Calculated properties

With r²SCAN+rVV10, we obtain for a (010) slab of monoclinic InGaNAs (Cm) (film 9.2 angstroms in thickness) (remark: doubtful: it includes the strain energy of another functional's geometry) a surface energy of 0.42 J m⁻².
With DFT-HSE06, we obtain for a (100) slab of tetragonal Y2Rh2Au (P4/mbm) (film 3.6 angstroms in thickness) a calculated bandgap energy of 0.00 eV.
Calculations on the point defect Se_S⁰ in monoclinic Y4N2S2Se (C2/m) (27-atom supercell) with DFT (LDA) yield a calculated max. energy gap near E_F of 1.319 eV and a calculated E_LUMO − E_HOMO of 1.319 eV.
With PET-OMAD-S (machine-learned potential), we obtain for Bi substituting for Sb in Mg8LaSb6 (R-3) (1 in 12) a substitution energy of 0.39 eV.
Calculations on the point defect Al_As⁰ (site 2 of 5) in orthorhombic GaAl5PAs5 (Pmm2) (24-atom supercell, referenced to the pure elements) with DFT-r2SCAN yield a defect formation energy of 3.46 eV.
With DFT-r2SCAN, we obtain for the point defect V_Pt⁰ in tetragonal PtNiCu2 (P4/mmm) (32-atom supercell) a mean radial shift ⟨Δr⟩ of the defect's first neighbours (negative if inward) of -0.046 Å and a largest displacement magnitude among host-lattice atoms of 0.051 Å.
Calculations on the point defect Cl_O (site 5 of 6) in triclinic K2Cu3Se4O12 (P-1) (on 1 of 24 sublattice sites) with r²SCAN+D3(BJ) yield a net magnetic moment of the simulation cell (spin only) of 5 μ_B and a highest spin moment of any atom of 0.703 μ_B.
With SOGGA11, we obtain for the point defect Ag_Ta in D022 TaPd3 (on 1 of 9 sublattice sites) (remark: doubtful: it includes the strain energy of another functional's geometry) a substitution energy of 1.72 eV.
Calculations on a neutral Al vacancy (site 1 of 2) in Ga3Al4N7 (C2/m) (42-atom cell, from the pure elements) with BEEF-vdW (remark: doubtful: it includes the strain energy of another functional's geometry) yield a defect formation energy of 6.68 eV.
Calculations on Ta substituting for Zr (site 2 of 3) in HfZrC2 (P3m1) (1 in 9) with DFT-HSE06 yield a DOS near E_F (about ±0.4 eV) of 0.108 states/eV per atom.
Calculations on rhombohedral Ti4Zr2C5 (R-3m) with r²SCAN+D3(BJ)-ATM yield a DOS near E_F (about ±0.4 eV) of 0.463 states/eV per atom.
Calculations on a (100) slab of tetragonal HfRu2Si2 (I4/mmm) (film 8.1 angstroms in thickness) with r²SCAN-L yield an electron work function of 4.70 eV.
Calculations on a (110)-oriented film of MgSc2Ir (~9 Å thick, indexed on the ordered crystal's axes, outermost Ir replaced by Co) with DFT-r2SCAN yield a DOS near E_F (about ±0.2 eV) of 0.770 states/eV per atom.
Calculations on a (100) slab of tetragonal CuZn2Al (I4/mmm) (film 5.6 angstroms in thickness) with DFT-PBEsol (remark: doubtful) yield a DOS near E_F (about ±0.2 eV) of 0.340 states/eV per atom.
Calculations on a (100)-oriented film of LuFe4Ge2 (around 10 angstroms thick, outermost germanium swapped out for lead) with DFT-r2SCAN yield a total magnetic moment per atom of 1.24 Bohr magnetons per atom.
With DFT-HSE06, we obtain for the (100) surface of Zr6PdIn (I4/mmm) (6.6 Å film) a calculated bandgap energy of 0.00 eV.
With mBEEF, we obtain for a (100) slab of tetragonal Ru3CoAl4 (I4/mmm) (film 10.4 angstroms in thickness) an electron work function of 4.86 eV.
With DFT-r2SCAN, we obtain for trigonal Rb2RhF6 (P-3m1) a highest spin moment of any atom of 0.651 μ_B.
Calculations on a (110) slab of Heusler HfPd2Sn (film 4.6 angstroms in thickness) with DFT-r2SCAN yield a surface energy of 1.34 J m⁻².
Calculations on the (11-20) surface of TlCdCrCl6 (P312) (6.5 Å film) with r²SCAN+rVV10 yield a calculated bandgap energy of 1.72 eV.
With DFT-PBEsol, we obtain for the (10-11) surface of FeCo2Ni2 (R-3m) (6.4 Å film) a calculated bandgap energy of 0.00 eV.
With DFT-r2SCAN, we obtain for Al3VO6 (Cm) a mass density of 4.106 g cm⁻³, an average nearest-neighbor distance of 1.844 Å, a lattice parameter along the a axis of 10.73 Å, a lattice parameter b of 2.876 Å, a length of lattice vector c of 6.198 Å and an interaxial angle β in the conventional cell of 105.6 degrees.
With DFT-r2SCAN, we obtain for Zr substituting for Ta in TaWMoP3 (R3) (1 in 4) a substitution energy of -0.59 eV.
Calculations on the point defect As_Sn⁰ in tetragonal SnSi2As4 (P-42m) (28-atom supercell, referenced to the pure elements) with DFT-r2SCAN yield a defect formation energy of 0.75 eV.
Calculations on the point defect Sn_Ti (next to 6 N) in trigonal TiMoCN (P-3m1) (on 1 of 8 sublattice sites) with DFT-HSE06 yield a substitution energy of 6.43 eV.
With SevenNet-l3i5 (machine-learned potential), we obtain for tetragonal Ta3Nb4 (I4/mmm) a frequency of the lowest Γ-point optical mode (negative values denote imaginary frequencies) of 39.66 cm^-1.
Calculations on a (11-20)-oriented film of Rb2YScS4 (around 8 angstroms thick, outermost rubidium swapped out for potassium) with DFT-HSE06 yield a calculated minimum direct energy gap of 3.287 eV.
With DFT-r2SCAN, we obtain for rhombohedral Rh2NiAl4 (R-3m) a formation energy from the elements of -0.87 eV/atom.
Calculations on tetragonal YIr2GaSi (P4/nmm) with DFT-PBEsol yield a frequency of the lowest Γ-point optical mode (negative values denote imaginary frequencies) of 57.95 cm^-1.
Calculations on Hg substituting for Al in rhombohedral LaAlO3 (R-3c) (1 in 14) with DFT-r2SCAN yield a lattice parameter along the a axis of 5.431 Å, a length of lattice vector c of 13.19 Å, a mean dopant-site bond length (CN = 6) of 2.150 Å and a volume change per atom of 2.977 %.
Calculations on Zn2In2GaGe (P1) with SOGGA11 yield a V/N of 21.2 Å^3/atom.
With DFT-PBEsol, we obtain for the point defect F_i⁰ in rhombohedral CaIn2SnO6 (R3) (30-atom supercell, referenced to the pure elements) a defect formation energy of 0.04 eV.